{"formula": "4H-SiC", "sg": "P63mc", "case": "F on C's site next to a vacancy of C, 4H polytype, charge 0, spin 1/2, on the quasi-cubic site of C and the quasi-cubic site of C, about C1 symmetry", "xc": "HSE06", "summed spin population Σρ(C) [electrons]": 0.20, "summed spin population Σρ(F) [electrons]": 0.10, "summed spin population Σρ(Si) [electrons]": 0.70}